Calculated properties

crystal & space group & method & atomisation energy per atom calculated with AFQMC [eV/atom] & relative correlation contribution to the cohesive energy [%] \\
\hline
trigonal Ag2SrSe2 & No. 164 & AFQMC on cohesion (with the RPA's size correction) & 3.50 & 39 \\